Cu4NiZn5 (space group P4/mmm) (+1.6% equibiaxial strain in (001), other strain components zero) was studied in PBE, where its ⟨dNN⟩ equals 2.606 Å, its distance from zinc to the closest atom in its first coordination shell equals 2.543 Å and its maximum first-shell Zn–neighbour separation r_max equals 2.767 Å.
FeCoGe2 (space group P21) (on the lattice of FeCoSi2) was studied in LDA, where its maximum site-projected spin moment equals 0.697 μ_B.
CoFe3Ni5Pt3 (space group Pmm2) was studied in PBE, where its net spin moment equals 1.29 μB per atom.
Within SevenNet-l3i5 (machine-learned potential), Al4CoCuNi2 (space group Pmmm) is found to have a mean atomic volume of 12.2 Å³ per atom.